{"formula": "β-Si3N4", "sg": "P63/m, #176", "case": "Au incorporated on the Si sublattice, net spin 0 μB at charge -1 and 1 μB at charge -2, in a metastable form at charge -2", "xc": "HISS", "remark": "the spin is unsure", "mass-weighted displacement ΔQ between the charge states (-1/-2) [amu^½ Å]": 6.28, "largest displacement of an atom between the charge states (-1/-2) [Å]": 0.49}
{"formula": "monoclinic HfO2", "sg": "P21/c", "case": "Se on O's site, on the O site with 3 Hf neighbours at a mean 2.08 Å, net spin 0 μB at charge +4 and 1 μB at charge +3, in a metastable form at charge +4", "xc": "hybrid DFT (HSE06)", "remark": "it has rearranged away from the named sites; one charge is never the lowest (negative U)", "mass-weighted displacement ΔQ between the charge states (+4/+3) [amu^½ Å]": 4.69, "largest displacement of an atom between the charge states (+4/+3) [Å]": 0.48}
{"formula": "Si", "case": "Bi–vacancy pair, net spin 1 μB at charge 0 and 2 μB at charge -1", "xc": "HISS", "remark": "the spin is unsure; may be a broken-symmetry spin state", "mass-weighted displacement ΔQ between the charge states (0/-1) [amu^½ Å]": 1.89, "largest displacement of an atom between the charge states (0/-1) [Å]": 0.17}